DFT results

| crystal | symmetry | case | theory | result | experimental value |
|---|---|---|---|---|---|
| Ca2MgAl2Si3O12 | P-1 | - | r2SCAN | theoretical VBM–CBM gap 5.9 eV | - |
| Ca3ScSi8 | P-4m2 | - | r2SCAN | average volume per atom 20 Å³ per atom | - |
| orthorhombic Ru2Si3 | - | temperature: 300 | Boltzmann equation in PBEsol | mean κL at 300 K (BTE, PBEsol) 3.38 W/(m·K); lattice thermal conductivity along the least conductive direction at 300 K (BTE, PBEsol) 2.80 W/(m·K); ratio of highest to lowest directional lattice thermal conductivity at 300 K from the Boltzmann transport equation with PBEsol 1.51; mean frequency-normalised phonon broadening at 300 K from Boltzmann transport with the PBEsol functional 2.36 %; fraction of lattice thermal conductivity due to wave-like tunneling at 300 K from the Boltzmann transport equation with PBEsol 17.33 % | thermal conductivity = 2 W/(m K) (300 K) |
| La2Cu4Zn5(131) surface | Fmmm | - | r2SCAN | specific surface energy 1.2 J m⁻² | - |
| TlEr3Te2 | Immm | - | r2SCAN+rVV10 | K0 65 GPa | - |
| Hf2Cd(105) surface | I4/mmm | - | r2SCAN | work function Φ 4.1 eV | - |
| Hf2MoAl3 | P63/mmc | (21-30) surface | r2SCAN | work function Φ 4.0 eV | - |
| LiCu2PS4 | I-42m | - | HSE06 | average volume per atom 18 Å³ per atom | - |